r²SCAN+rVV10 predicts that Ag2BeSnSe4 (I-4) has a root mean square atomic displacement (Ag, ∥ c, 298 K) of 0.188 Å, an rms vibrational amplitude of silver in a direction perpendicular to c at 298 K of 0.181 Å, a root mean square atomic displacement (Be, ∥ c, 298 K) of 0.128 Å, an rms vibrational amplitude of beryllium in a direction perpendicular to c at 298 K of 0.125 Å, a root mean square atomic displacement (Sn, ∥ c, 298 K) of 0.115 Å and an rms vibrational amplitude of tin in a direction perpendicular to c at 298 K of 0.113 Å.

r²SCAN+rVV10 gives CaIn2As2 (R-3m) a root mean square atomic displacement (Ca, ∥ c, 298 K) of 0.113 Å, an rms vibrational amplitude of calcium in a direction perpendicular to c at 298 K of 0.104 Å, a root mean square atomic displacement (In, ∥ c, 298 K) of 0.103 Å, an rms vibrational amplitude of indium in a direction perpendicular to c at 298 K of 0.105 Å, a root mean square atomic displacement (As, ∥ c, 298 K) of 0.108 Å and an rms vibrational amplitude of arsenic in a direction perpendicular to c at 298 K of 0.092 Å.

r2SCAN meta-GGA predicts that BiF3 (Pnma) has a √⟨u_a²⟩ of Bi at 298 K of 0.084 Å, a b-axis RMS displacement of Bi at 298 K of 0.081 Å, a root mean square atomic displacement (Bi, ∥ c, 298 K) of 0.096 Å, a √⟨u_a²⟩ of F at 298 K of 0.122 Å, a b-axis RMS displacement of F at 298 K of 0.110 Å and a root mean square atomic displacement (F, ∥ c, 298 K) of 0.124 Å.

r2SCAN meta-GGA gives Hf2ZrPd4Sb4 (I-42m) a root mean square atomic displacement (Hf, ∥ c, 298 K) of 0.071 Å, an rms vibrational amplitude of hafnium in a direction perpendicular to c at 298 K of 0.070 Å, a root mean square atomic displacement (Zr, ∥ c, 298 K) of 0.069 Å, an rms vibrational amplitude of zirconium in a direction perpendicular to c at 298 K of 0.071 Å, a root mean square atomic displacement (Pd, ∥ c, 298 K) of 0.077 Å and an rms vibrational amplitude of palladium in a direction perpendicular to c at 298 K of 0.077 Å.

r²SCAN+U gives CaFeSn2O6 (P42/nmc) a root mean square atomic displacement (Ca, ∥ c, 298 K) of 0.068 Å, an rms vibrational amplitude of calcium in a direction perpendicular to c at 298 K of 0.104 Å, a root mean square atomic displacement (Fe, ∥ c, 298 K) of 0.086 Å, an rms vibrational amplitude of iron in a direction perpendicular to c at 298 K of 0.077 Å, a root mean square atomic displacement (Sn, ∥ c, 298 K) of 0.056 Å and an rms vibrational amplitude of tin in a direction perpendicular to c at 298 K of 0.055 Å.

r²SCAN+rVV10 predicts that Sr3Ca3TiS8 (R-3m) has a root mean square atomic displacement (Sr, ∥ c, 298 K) of 0.086 Å, an rms vibrational amplitude of strontium in a direction perpendicular to c at 298 K of 0.096 Å, a root mean square atomic displacement (Ca, ∥ c, 298 K) of 0.097 Å, an rms vibrational amplitude of calcium in a direction perpendicular to c at 298 K of 0.092 Å, a root mean square atomic displacement (Ti, ∥ c, 298 K) of 0.092 Å and an rms vibrational amplitude of titanium in a direction perpendicular to c at 298 K of 0.094 Å.

r²SCAN+rVV10 predicts that C8H8Cl2N4Zn (Ccce) has a √⟨u_a²⟩ of Zn at 298 K of 0.111 Å, a b-axis RMS displacement of Zn at 298 K of 0.146 Å, a root mean square atomic displacement (Zn, ∥ c, 298 K) of 0.113 Å, a √⟨u_a²⟩ of C at 298 K of 0.138 Å, a b-axis RMS displacement of C at 298 K of 0.167 Å and a root mean square atomic displacement (C, ∥ c, 298 K) of 0.140 Å.

r²SCAN+U gives BaMn(PO4)2 (P-3) a root mean square atomic displacement (O, ∥ c, 298 K) of 0.098 Å and an rms vibrational amplitude of oxygen in a direction perpendicular to c at 298 K of 0.083 Å.

r2SCAN meta-GGA gives ZrSnTe (P4/nmm) a root mean square atomic displacement (Zr, ∥ c, 298 K) of 0.066 Å, an rms vibrational amplitude of zirconium in a direction perpendicular to c at 298 K of 0.076 Å, a root mean square atomic displacement (Sn, ∥ c, 298 K) of 0.081 Å, an rms vibrational amplitude of tin in a direction perpendicular to c at 298 K of 0.072 Å, a root mean square atomic displacement (Te, ∥ c, 298 K) of 0.072 Å and an rms vibrational amplitude of tellurium in a direction perpendicular to c at 298 K of 0.078 Å.

r²SCAN+rVV10 predicts that TlBiSe2 (R-3m) has a root mean square atomic displacement (Tl, ∥ c, 298 K) of 0.147 Å, an rms vibrational amplitude of thallium in a direction perpendicular to c at 298 K of 0.149 Å, a root mean square atomic displacement (Bi, ∥ c, 298 K) of 0.120 Å, an rms vibrational amplitude of bismuth in a direction perpendicular to c at 298 K of 0.107 Å, a root mean square atomic displacement (Se, ∥ c, 298 K) of 0.108 Å and an rms vibrational amplitude of selenium in a direction perpendicular to c at 298 K of 0.099 Å.

r2SCAN meta-GGA gives kyawthuite (BiSbO4) (C2/c) a √⟨u_a²⟩ of Bi at 298 K of 0.079 Å, a b-axis RMS displacement of Bi at 298 K of 0.079 Å, a root mean square atomic displacement (Bi, ∥ c, 298 K) of 0.077 Å, a √⟨u_a²⟩ of Sb at 298 K of 0.059 Å, a b-axis RMS displacement of Sb at 298 K of 0.062 Å and a root mean square atomic displacement (Sb, ∥ c, 298 K) of 0.051 Å.

r2SCAN meta-GGA gives CaAl2Se2S2 (Cccm) a √⟨u_a²⟩ of Ca at 298 K of 0.143 Å, a b-axis RMS displacement of Ca at 298 K of 0.116 Å, a root mean square atomic displacement (Ca, ∥ c, 298 K) of 0.134 Å, a √⟨u_a²⟩ of Al at 298 K of 0.081 Å, a b-axis RMS displacement of Al at 298 K of 0.110 Å and a root mean square atomic displacement (Al, ∥ c, 298 K) of 0.111 Å.